Computed values

At the HLE17 level, a cobalt-for-phosphorus substitution in orthorhombic Cu2AgPS4 (Pmn21) (1 in 4) shows a calculated largest eigenvalue gap in the neighborhood of the Fermi level of 1.123 eV and a calculated E_LUMO − E_HOMO of 0.452 eV. At the HSE06 hybrid DFT level, molybdic anhydride-II shows a calculated largest eigenvalue gap in the neighborhood of the Fermi level of 3.281 eV and a calculated E_LUMO − E_HOMO of 3.281 eV. Experimentally, MoO3 (Pnma) has an optical gap of 3.05 eV.